When an O atom (bonded to 1 In and 3 Zn; 3.12 Å from the defect) at an O vacancy with one H 3.4 Å away (charge -1; as H on metal; the missing O was bonded to 1 Ga and 2 Zn; the metals nearest to the vacant site are Zn at 1.6 Å, Zn at 1.7 Å, Zn at 2.1 Å, Zn at 2.2 Å and Zn at 3.3 Å) in non-crystalline In–Ga–Zn oxide with [In]:[Ga]:[Zn] = 1:1:4 is calculated with r²SCAN (remark: such values missed their lab check; a learned potential made the glass; it may ionize in a larger cell; metals trap two of the electrons, and in HSE06 such forms are almost never as stable as charge +1; includes a lasting rearrangement of the glass), the quadrupole coupling C_Q of ¹⁷O is -2.58 MHz and the field-gradient asymmetry η is 0.83.
When an O atom (bonded to 1 In and 2 Zn at 1.88 to 2.10 Å) in amorphous indium zinc oxide with an atomic In:Zn ratio of 1:2 (defect-free, quenched sample 4) is calculated with HSE06 on r²SCAN geometries (remark: such values missed their lab check; a learned potential made the glass), the quadrupole coupling C_Q of ¹⁷O is 3.11 MHz.
When an O atom (bonded to 1 In and 2 Ga; 1.76 Å from the defect) at interstitial H (charge +1; as a hydroxyl; nearest metals Ga at 2.3 Å, Ga at 2.5 Å, Ga at 2.7 Å, In at 2.9 Å and In at 3.1 Å) in amorphous indium gallium oxide with an atomic In:Ga ratio of 1:5 is calculated with r²SCAN (remark: such values missed their lab check; a learned potential made the glass), the quadrupole coupling C_Q of ¹⁷O is 4.14 MHz and the field-gradient asymmetry η is 0.48.
We ran HSE06 on r²SCAN geometries on an O atom (neighbours Ga at 1.79 Å (which has 4 O), Zn at 1.97 Å (4 O), In at 2.06 Å (5 O); 2.7 Å from the defect) at an O vacancy (charge +2; the missing O was bonded to 2 Ga and 1 Zn; nearest metals Zn at 2.6 Å, Ga at 2.9 Å, Ga at 3.0 Å, Zn at 3.1 Å and Zn at 3.2 Å) in non-crystalline In–Ga–Zn oxide with [In]:[Ga]:[Zn] = 1:1:2 (remark: such values missed their lab check; a learned potential made the glass; includes a lasting rearrangement of the glass) and found that its quadrupole coupling C_Q of ¹⁷O is 4.78 MHz and its field-gradient asymmetry η is 0.27.
We ran HSE06 on r²SCAN geometries on an O atom (bonded to 1 In and 2 Ga; 3.84 Å from the defect) (the higher in coupling of 2 such) at an O vacancy with one H 2.4 Å away (charge -1; as H on metal; the missing O was bonded to 1 In and 2 Ga; the metals nearest to the vacant site are Ga at 1.3 Å, In at 1.9 Å, Ga at 2.2 Å, Ga at 3.6 Å and In at 3.6 Å) in amorphous indium gallium oxide with an atomic In:Ga ratio of 1:1 (remark: such values missed their lab check; a learned potential made the glass; metals trap two of the electrons, and in HSE06 such forms are almost never as stable as charge +1) and found that its quadrupole coupling C_Q of ¹⁷O is 5.70 MHz.
When an O atom (neighbours Ga at 1.84 Å (which has 4 O), Ga at 1.89 Å (4 O), In at 2.35 Å (6 O), In at 2.54 Å (3 O); 3.66 Å from the defect) at an O vacancy holding one H (charge -1; as H on metal; the missing O was bonded to 1 In and 3 Ga; nearest metals Ga at 1.7 Å, Ga at 1.9 Å, Ga at 2.2 Å, In at 2.5 Å and Ga at 3.4 Å) in amorphous indium gallium oxide with an atomic In:Ga ratio of 1:2 is calculated with HSE06 on r²SCAN geometries (remark: such values missed their lab check; a learned potential made the glass; it may ionize in a larger cell; metals trap two of the electrons, and in HSE06 such forms are almost never as stable as charge +1), the quadrupole coupling C_Q of ¹⁷O is -4.88 MHz and the field-gradient asymmetry η is 0.53.
When an O atom (bonded to 2 Ga and 1 Zn; 3.77 Å from the defect) at interstitial H (charge +1; as a hydroxyl; nearest metals Ga at 2.5 Å, Ga at 2.5 Å, Ga at 2.8 Å, Zn at 3.1 Å and Zn at 3.3 Å) in amorphous gallium zinc oxide with an atomic Ga:Zn ratio of 5:1 is calculated with r²SCAN (remark: such values missed their lab check; a learned potential made the glass), the quadrupole coupling C_Q of ¹⁷O is 6.01 MHz and the field-gradient asymmetry η is 0.72.
When an O atom (bonded to 2 In and 1 Ga at 1.86 to 2.16 Å) in non-crystalline In–Ga–Zn oxide with [In]:[Ga]:[Zn] = 2:3:1 (defect-free, quenched sample 6) is calculated with HSE06 on r²SCAN geometries (remark: such values missed their lab check; a learned potential made the glass), the quadrupole coupling C_Q of ¹⁷O is 3.42 MHz.
When an O atom (bonded to 4 Zn; 3.11 Å from the defect) at interstitial H (charge +1; as a hydroxyl; nearest metals Zn at 2.2 Å, Zn at 2.5 Å, In at 2.7 Å, In at 2.8 Å and Zn at 2.8 Å) in amorphous indium zinc oxide with an atomic In:Zn ratio of 1:3 is calculated with HSE06 on r²SCAN geometries (remark: such values missed their lab check; a learned potential made the glass), the quadrupole coupling C_Q of ¹⁷O is 2.08 MHz.
When an O atom (neighbours Ga at 1.87 Å (which has 5 O), In at 2.17 Å (5 O), In at 2.21 Å (6 O), In at 2.30 Å (5 O); 2.55 Å from the defect) at an O vacancy holding two H (charge 0; as two H on metals; the missing O was bonded to 3 In and 1 Ga; nearest metals In at 2.1 Å, Ga at 2.2 Å, In at 2.3 Å, In at 2.4 Å and In at 3.3 Å) in amorphous In-Ga oxide (In:Ga = 3:1) is calculated with HSE06 on r²SCAN geometries (remark: such values missed their lab check; a learned potential made the glass), the quadrupole coupling C_Q of ¹⁷O is -2.33 MHz and the field-gradient asymmetry η is 0.67.
When an O atom (bonded to 1 Ga and 3 Zn; 2.96 Å from the defect) at an O vacancy with one H 2.1 Å away (charge -1; as H on metal; the missing O was bonded to 1 Ga and 2 Zn; the metals nearest to the vacant site are Ga at 1.4 Å, Zn at 1.7 Å, Zn at 1.7 Å, Zn at 2.9 Å and Ga at 3.2 Å) in amorphous gallium zinc oxide with an atomic Ga:Zn ratio of 1:5 is calculated with LAK on r²SCAN geometries (remark: such values missed their lab check; a learned potential made the glass; metals trap two of the electrons, and in HSE06 such forms are almost never as stable as charge +1), the quadrupole coupling C_Q of ¹⁷O is 2.56 MHz.
When an O atom (neighbours In at 2.11 Å (which has 6 O), In at 2.13 Å (6 O), In at 2.20 Å (5 O), In at 2.35 Å (6 O); 2.3 Å from the defect) at an O vacancy (charge +2; the missing O was bonded to 4 In; nearest metals In at 2.1 Å, In at 2.3 Å, In at 2.6 Å, In at 2.7 Å and In at 3.3 Å) in amorphous In2O3 is calculated with HSE06 on r²SCAN geometries (remark: such values missed their lab check; a learned potential made the glass), the quadrupole coupling C_Q of ¹⁷O is 0.81 MHz and the field-gradient asymmetry η is 0.28.
When an O atom (bonded to 2 In and 1 Ga at 1.84 to 2.12 Å) in non-crystalline In–Ga–Zn oxide with [In]:[Ga]:[Zn] = 10:1:1 (defect-free, quenched sample 5) is calculated with HSE06 on r²SCAN geometries (remark: such values missed their lab check; a learned potential made the glass), the quadrupole coupling C_Q of ¹⁷O is 5.63 MHz.
We ran HSE06 on r²SCAN geometries on an O atom (bonded to 1 In, 1 Ga and 1 Zn; 2.67 Å from the defect) at an O vacancy with one H 3.5 Å away (charge -1; as H on metal; the missing O was bonded to 1 In and 2 Ga; the metals nearest to the vacant site are In at 1.5 Å, Ga at 1.7 Å, In at 2.6 Å, Ga at 2.9 Å and Ga at 3.2 Å) in non-crystalline In–Ga–Zn oxide with [In]:[Ga]:[Zn] = 1:2:1 (remark: such values missed their lab check; a learned potential made the glass; metals trap two of the electrons, and in HSE06 such forms are almost never as stable as charge +1) and found that its quadrupole coupling C_Q of ¹⁷O is 5.81 MHz.
When an O atom (bonded to 3 Ga and 1 Zn at 1.88 to 2.28 Å) in amorphous gallium zinc oxide with an atomic Ga:Zn ratio of 2:1 (defect-free, quenched sample 5) is calculated with r²SCAN (remark: such values missed their lab check; a learned potential made the glass), the quadrupole coupling C_Q of ¹⁷O is -3.44 MHz and the field-gradient asymmetry η is 0.71.
When an O atom (bonded to 2 Ga and 2 Zn; 3.04 Å from the defect) at interstitial H (charge -1; as H on metal; nearest metals Zn at 1.6 Å, Zn at 1.8 Å, Ga at 3.1 Å, Ga at 3.1 Å and Zn at 3.3 Å) in amorphous gallium zinc oxide with an atomic Ga:Zn ratio of 1:1 is calculated with LAK on r²SCAN geometries (remark: such values missed their lab check; a learned potential made the glass; usually not the lowest form at this charge), the quadrupole coupling C_Q of ¹⁷O is -2.77 MHz.